DFT results

- an isolated pair of neutral Li and Lu atoms, lowest electronic state found, head-on collision, by centre-of-mass energy: scalar-relativistic r2SCAN (remark: not checked against measurements) minimum interatomic separation R_min in a collision at 1 eV 1.893 angstrom, minimum interatomic separation R_min in a collision at 3 eV 1.617 angstrom, minimum interatomic separation R_min in a collision at 10 eV 1.288 angstrom, minimum interatomic separation R_min in a collision at 30 eV 1.017 angstrom, minimum interatomic separation R_min in a collision at 100 eV 0.738 angstrom, minimum interatomic separation R_min in a collision at 300 eV 0.526 angstrom
- isolated Cl⁰–Sc⁰ atom pair, lowest electronic state found, head-on collision, by centre-of-mass energy: scalar-relativistic LDA (remark: not checked against measurements) minimum interatomic separation R_min in a collision at 1 eV 1.604 angstrom, minimum interatomic separation R_min in a collision at 3 eV 1.550 angstrom, minimum interatomic separation R_min in a collision at 10 eV 1.418 angstrom, minimum interatomic separation R_min in a collision at 30 eV 1.216 angstrom, minimum interatomic separation R_min in a collision at 100 eV 0.937 angstrom, minimum interatomic separation R_min in a collision at 300 eV 0.707 angstrom
- isolated Ga⁰–Hg⁰ atom pair, lowest electronic state found, head-on collision, by centre-of-mass energy: scalar-relativistic r2SCAN (remark: not checked against measurements) minimum interatomic separation R_min in a collision at 1000 eV 0.677 angstrom, minimum interatomic separation R_min in a collision at 3000 eV 0.4995 angstrom
- an isolated pair of neutral B and Lu atoms, lowest electronic state found, head-on collision, by centre-of-mass energy: scalar-relativistic r2SCAN (remark: not checked against measurements) minimum interatomic separation R_min in a collision at 1 eV 1.631 angstrom, minimum interatomic separation R_min in a collision at 3 eV 1.495 angstrom, minimum interatomic separation R_min in a collision at 10 eV 1.270 angstrom, minimum interatomic separation R_min in a collision at 30 eV 1.048 angstrom, minimum interatomic separation R_min in a collision at 100 eV 0.815 angstrom, minimum interatomic separation R_min in a collision at 300 eV 0.606 angstrom
- isolated Zn⁰–Sn⁰ atom pair, lowest electronic state found, head-on collision, by centre-of-mass energy: scalar-relativistic ωB97M-V (remark: not checked against measurements) minimum interatomic separation R_min in a collision at 1 eV 2.066 angstrom, minimum interatomic separation R_min in a collision at 3 eV 1.892 angstrom, minimum interatomic separation R_min in a collision at 10 eV 1.639 angstrom, minimum interatomic separation R_min in a collision at 30 eV 1.384 angstrom, minimum interatomic separation R_min in a collision at 100 eV 1.113 angstrom, minimum interatomic separation R_min in a collision at 300 eV 0.879 angstrom
- an isolated pair of neutral Hg and Pb atoms, lowest electronic state found, head-on collision, by centre-of-mass energy: scalar-relativistic ωB97M-V (remark: not checked against measurements; lacks spin-orbit coupling, which matters here) minimum interatomic separation R_min in a collision at 1 eV 2.311 angstrom, minimum interatomic separation R_min in a collision at 3 eV 2.127 angstrom, minimum interatomic separation R_min in a collision at 10 eV 1.874 angstrom, minimum interatomic separation R_min in a collision at 30 eV 1.621 angstrom, minimum interatomic separation R_min in a collision at 100 eV 1.337 angstrom
- isolated Sb⁰–Bi⁰ atom pair, lowest electronic state found, head-on collision, by centre-of-mass energy: scalar-relativistic PBE0 (remark: not checked against measurements) minimum interatomic separation R_min in a collision at 300 eV 1.050 angstrom, minimum interatomic separation R_min in a collision at 1000 eV 0.787 angstrom, minimum interatomic separation R_min in a collision at 3000 eV 0.576 angstrom
- isolated Ca⁰–Ag⁰ atom pair, lowest electronic state found, head-on collision, by centre-of-mass energy: scalar-relativistic r2SCAN (remark: not checked against measurements) minimum interatomic separation R_min in a collision at 1 eV 1.989 angstrom, minimum interatomic separation R_min in a collision at 3 eV 1.838 angstrom, minimum interatomic separation R_min in a collision at 10 eV 1.593 angstrom, minimum interatomic separation R_min in a collision at 30 eV 1.337 angstrom, minimum interatomic separation R_min in a collision at 100 eV 1.052 angstrom, minimum interatomic separation R_min in a collision at 300 eV 0.815 angstrom
- an isolated pair of neutral Mn and Rb atoms, lowest electronic state found, head-on collision, by centre-of-mass energy: scalar-relativistic LDA (remark: not checked against measurements) minimum interatomic separation R_min in a collision at 1 eV 2.132 angstrom, minimum interatomic separation R_min in a collision at 3 eV 1.858 angstrom, minimum interatomic separation R_min in a collision at 10 eV 1.551 angstrom, minimum interatomic separation R_min in a collision at 30 eV 1.301 angstrom, minimum interatomic separation R_min in a collision at 100 eV 1.029 angstrom, minimum interatomic separation R_min in a collision at 300 eV 0.802 angstrom
- isolated Ni⁰–Sb⁰ atom pair, lowest electronic state found, head-on collision, by centre-of-mass energy: scalar-relativistic MP2 (remark: not checked against measurements) minimum interatomic separation R_min in a collision at 30 eV 1.339 angstrom, minimum interatomic separation R_min in a collision at 100 eV 1.095 angstrom, minimum interatomic separation R_min in a collision at 300 eV 0.865 angstrom
- an isolated pair of neutral N and Fe atoms, lowest electronic state found, head-on collision, by centre-of-mass energy: scalar-relativistic LDA (remark: not checked against measurements) minimum interatomic separation R_min in a collision at 1 eV 1.139 angstrom, minimum interatomic separation R_min in a collision at 3 eV 1.102 angstrom, minimum interatomic separation R_min in a collision at 10 eV 1.012 angstrom, minimum interatomic separation R_min in a collision at 30 eV 0.875 angstrom, minimum interatomic separation R_min in a collision at 100 eV 0.695 angstrom, minimum interatomic separation R_min in a collision at 300 eV 0.534 angstrom
- isolated Al⁰–Hg⁰ atom pair, lowest electronic state found, head-on collision, by centre-of-mass energy: scalar-relativistic PBE0 (remark: not checked against measurements) minimum interatomic separation R_min in a collision at 1 eV 2.097 angstrom, minimum interatomic separation R_min in a collision at 3 eV 1.894 angstrom, minimum interatomic separation R_min in a collision at 10 eV 1.617 angstrom, minimum interatomic separation R_min in a collision at 30 eV 1.345 angstrom, minimum interatomic separation R_min in a collision at 100 eV 1.059 angstrom, minimum interatomic separation R_min in a collision at 300 eV 0.814 angstrom
- isolated F⁰–Bi⁰ atom pair, lowest electronic state found, head-on collision, by centre-of-mass energy: scalar-relativistic MP2 (remark: not checked against measurements; lacks spin-orbit coupling, which matters here) minimum interatomic separation R_min in a collision at 1 eV 1.560 angstrom, minimum interatomic separation R_min in a collision at 3 eV 1.507 angstrom, minimum interatomic separation R_min in a collision at 10 eV 1.387 angstrom, minimum interatomic separation R_min in a collision at 30 eV 1.218 angstrom, minimum interatomic separation R_min in a collision at 100 eV 0.987 angstrom
- an isolated pair of neutral F and Al atoms, lowest electronic state found, head-on collision, by centre-of-mass energy: scalar-relativistic PBE0 (remark: not checked against measurements) minimum interatomic separation R_min in a collision at 1000 eV 0.3225 angstrom, minimum interatomic separation R_min in a collision at 3000 eV 0.1917 angstrom
- isolated Pb⁰–Bi⁰ atom pair, lowest electronic state found, head-on collision, by centre-of-mass energy: scalar-relativistic PBE0 (remark: not checked against measurements) minimum interatomic separation R_min in a collision at 300 eV 1.093 angstrom, minimum interatomic separation R_min in a collision at 1000 eV 0.830 angstrom, minimum interatomic separation R_min in a collision at 3000 eV 0.617 angstrom
- isolated Co⁰–Y⁰ atom pair, lowest electronic state found, head-on collision, by centre-of-mass energy: scalar-relativistic Hartree-Fock (remark: not checked against measurements) minimum interatomic separation R_min in a collision at 10 eV 1.608 angstrom, minimum interatomic separation R_min in a collision at 30 eV 1.271 angstrom, minimum interatomic separation R_min in a collision at 100 eV 1.008 angstrom, minimum interatomic separation R_min in a collision at 300 eV 0.799 angstrom, minimum interatomic separation R_min in a collision at 1000 eV 0.592 angstrom, minimum interatomic separation R_min in a collision at 3000 eV 0.4114 angstrom